DFT results

formula, system, functional, remark, result
α-quartz SiO2(10-10) with 7.6 vicinal silanols per nm², "etch step (*O)3Si(OH) + HF(g) + HF(g) → (*O)3SiF + HF(g) + H2O(g) (HF replacing OH, with a second HF as the proton's relay), cell area 1.31 nm²", transition-state theory on HSE06-D3(BJ)//r2SCAN+rVV10, r2SCAN+rVV10 missed its lab check on barriers; the products lie above the transition state, "log10 of the rate constant of crossing the barrier in s⁻¹ (from the adsorbed state, 25 °C) -7.4; log10 of the rate constant of crossing the barrier in s⁻¹ (from the adsorbed state, 250 °C) 0.9; log10 of the rate constant of crossing the barrier in s⁻¹ (from the adsorbed state, 600 °C) 5.3"
clean Si(001)-2×1 terminated by a monolayer of Ge, "reaction Si (second layer) + Ge (top layer) → Si (top layer) + Ge (second layer) (direct exchange between the top two layers; the two bonded atoms swap places directly, with no adatom or vacancy to help), 2.36 nm² supercell", transition-state theory on RPBE//r2SCAN+rVV10, not checked against measurements, log10 of the rate constant of crossing the barrier in s⁻¹ (400 °C) 2.9; log10 of the rate constant of crossing the barrier in s⁻¹ (600 °C) 5.3; log10 of the rate constant of crossing the barrier in s⁻¹ (800 °C) 6.9; log10 of the rate constant of crossing the barrier in s⁻¹ (1000 °C) 8.0
"stepped Si(001)-2x1:Cl surface, SB steps, rebonded edge structure", "reaction GeH4(g) + Cl* → H* + GeH3Cl(g) (exchange with a surface group; the two bonds swap partners) at a surface Si atom that is rebonded to a step, 4.73 nm² supercell", transition-state theory on ωB97M-V//r2SCAN+rVV10, not checked against measurements, "log10 of the rate constant of crossing the barrier in s⁻¹ (from the adsorbed state, 800 °C) 4.0"
non-crystalline HfO₂ with 6.7 surface OH per nm², "reaction O-H* + ZrCl4 → O-ZrCl3* + HCl (first ligand exchange), 1.19 nm² supercell", transition-state theory on r2SCAN+rVV10, this method missed its lab check on barriers; one patch of a glass that a learned potential made; the saddle may be that of another motion, "log10 of the rate constant of crossing the barrier in s⁻¹ (from the adsorbed state, 100 °C) -2.9; log10 of the rate constant of crossing the barrier in s⁻¹ (from the adsorbed state, 200 °C) 0.6; log10 of the rate constant of crossing the barrier in s⁻¹ (from the adsorbed state, 300 °C) 3.0; log10 of the rate constant of crossing the barrier in s⁻¹ (from the adsorbed state, 400 °C) 4.6"
clean Ge(001)-2x1, "reaction Sb (adatom) + Ge (top layer) → Sb (top layer) + Ge (adatom) (an adatom's exchange into the top layer), 2.56 nm² supercell", transition-state theory on r2SCAN+rVV10, not checked against measurements, log10 of the rate constant of crossing the barrier in s⁻¹ (300 °C) 5.4; log10 of the rate constant of crossing the barrier in s⁻¹ (400 °C) 6.5; log10 of the rate constant of crossing the barrier in s⁻¹ (500 °C) 7.3
clean AlAs(110), "reaction Si (adatom) + Al (top layer) → Si (top layer) + Al (adatom) (an adatom's exchange into the top layer), 1.36 nm² cell", transition-state theory on rev-vdW-DF2//r2SCAN+rVV10, not checked against measurements; a structure isn't fully relaxed, log10 of the rate constant of crossing the barrier in s⁻¹ (400 °C) 4.5; log10 of the rate constant of crossing the barrier in s⁻¹ (550 °C) 6.0; log10 of the rate constant of crossing the barrier in s⁻¹ (700 °C) 7.1
"hydroxylated monoclinic ZrO2(-111), with 2.3 terminal OH, 2.3 bridging OH and 2.3 H2O per nm²", "reaction O-H* + GaMe3 → O-GaMe2* + CH4 (first ligand exchange), 1.33 nm² cell", transition-state theory on r2SCAN+rVV10, this method missed its lab check on barriers; other bonds change too, "log10 of the rate constant of crossing the barrier in s⁻¹ (from the adsorbed state, 100 °C) 4.0; log10 of the rate constant of crossing the barrier in s⁻¹ (from the adsorbed state, 200 °C) 5.9; log10 of the rate constant of crossing the barrier in s⁻¹ (from the adsorbed state, 300 °C) 7.2; log10 of the rate constant of crossing the barrier in s⁻¹ (from the adsorbed state, 400 °C) 8.0"
β-Si₃N₄(0001) with 6.0 surface NH₂ and 6.0 surface NH species per square nanometre, "reaction N-H* + SiH2(NHtBu)2 → N-SiH2(NHtBu)* + tBuNH2 (first ligand exchange), 1.50 nm² supercell", transition-state theory on rev-vdW-DF2//r2SCAN+rVV10, r2SCAN+rVV10 missed its lab check on barriers, "log10 of the rate constant of crossing the barrier in s⁻¹ (from the adsorbed state, 100 °C) -5.2; log10 of the rate constant of crossing the barrier in s⁻¹ (from the adsorbed state, 200 °C) -1.5; log10 of the rate constant of crossing the barrier in s⁻¹ (from the adsorbed state, 300 °C) 0.9; log10 of the rate constant of crossing the barrier in s⁻¹ (from the adsorbed state, 400 °C) 2.6"
clean (0001) surface of Ru, "reaction Co(C5H5)(CO)* → Co(C5H5)* + CO* (further dissociation; following CoCp(CO)2 → Co(C5H5)(CO)* + CO*; the grafted Co is bonded to three Ru of the surface), 1.01 nm² supercell", transition-state theory on r2SCAN+rVV10, not checked against measurements; a structure isn't fully relaxed, log10 of the rate constant of crossing the barrier in s⁻¹ (100 °C) 7.5; log10 of the rate constant of crossing the barrier in s⁻¹ (200 °C) 8.7; log10 of the rate constant of crossing the barrier in s⁻¹ (300 °C) 9.5; log10 of the rate constant of crossing the barrier in s⁻¹ (400 °C) 10.0
(0001) surface of AlN with 3/4 of the first-layer aluminum atoms bonded to OH and 1/4 to H₂O, "etch step *Al + *OH + HF(g) + H2O(g) → *Al-F + H2O(g) + H2O(g) (HF turning OH into H2O, with H2O as the proton's relay), cell area 1.00 nm²", transition-state theory on rev-vdW-DF2//r2SCAN+rVV10, "not checked against measurements; a lower path may exist; other bonds change too; the polar slab has an unscreened field; the products lie above the transition state; the surface is metastable, as it has a lower form", "log10 of the rate constant of crossing the barrier in s⁻¹ (from an intermediate, 25 °C) 0.3; log10 of the rate constant of crossing the barrier in s⁻¹ (from an intermediate, 250 °C) 5.9; log10 of the rate constant of crossing the barrier in s⁻¹ (from an intermediate, 600 °C) 8.9"
clean Si(001)-(2×1) apart from the reaction site, "reaction H* + H* → H2(g) (recombinative desorption) at neighbouring atoms of two dimers in one row (Si-H and C-H), 2.36 nm² supercell", transition-state theory on rev-vdW-DF2//r2SCAN+rVV10, "r2SCAN+rVV10 missed its lab check on barriers; a state with two lone dangling bonds may have a lower, spin-polarized form", log10 of the rate constant of crossing the barrier in s⁻¹ (400 °C) -3.8; log10 of the rate constant of crossing the barrier in s⁻¹ (600 °C) 0.2; log10 of the rate constant of crossing the barrier in s⁻¹ (800 °C) 2.7; log10 of the rate constant of crossing the barrier in s⁻¹ (1000 °C) 4.4
"hydroxylated α-Al2O3(0001), with 15.3 bridging OH per nm²", "reaction Ru(dmbd)(CO)3 → Ru(dmbd)(CO)2* + CO (neutral ligand's displacement; dmbd = 2,3-dimethylbutadiene), 1.37 nm² cell", transition-state theory on HSE06-D3(BJ)//r2SCAN+rVV10, not checked against measurements, "log10 of the rate constant of crossing the barrier in s⁻¹ (from the adsorbed state, 100 °C) -9.0; log10 of the rate constant of crossing the barrier in s⁻¹ (from the adsorbed state, 200 °C) -4.1; log10 of the rate constant of crossing the barrier in s⁻¹ (from the adsorbed state, 300 °C) -0.9; log10 of the rate constant of crossing the barrier in s⁻¹ (from the adsorbed state, 400 °C) 1.3"